First-principles data

We ran DFT-HSE06 on InClF2 (space group P42/mnm, no. 136) and found that its theoretical direct band gap is 4.52 eV and its theoretical band gap including spin-orbit coupling is 4.29 eV.
When Hf3CoGa3Ge2 (space group P-62m, no. 189) is calculated with DFT-r2SCAN, the atomic volume is 16 A^3/atom.